Ga1 Ni2 Y2 in C2/c / r²SCAN / C44: 32.9 GPa / C55: 44.7 GPa / C66: 38.9 GPa / C15: -8.9 GPa / C25: 7.7 GPa / C35: -7.4 GPa